First-principles data

With DFT (PBEsol), we obtain for the point defect Sn_As (site 2 of 3) in In₃GaN₂As₂ [P4̄m2, tetragonal] (with 12.5% tin) a density of states within about 0.4 eV of the Fermi energy of 0.245 states/eV per atom.

Calculations on the point defect Mn_Mo in C15 ZrMo₂ [Fd3̄m, cubic] (substituted fraction x = 1/16) with AM05 yield a density of states within about 0.4 eV of the Fermi energy of 0.663 states/eV per atom.

Calculations on TaSi₃C₄ [P3m1, trigonal] with RPBE yield a density of states within about 0.4 eV of the Fermi energy of 0.223 states/eV per atom.

Calculations on the point defect Vac_C⁰ (site 1 of 3) in TaNb₃C₃ [R3m, rhombohedral] (+1.5% biaxial strain in the (0001) plane of the ordered structure, 28-atom supercell) with r2SCAN meta-GGA yield a density of states within about 0.4 eV of the Fermi energy of 0.434 states/eV per atom.